| Crystal | Space group | Method | Bulk modulus [GPa] |
|---|---|---|---|
| AlPtMo<sub>6</sub> | #200 | PBEsol | 267 |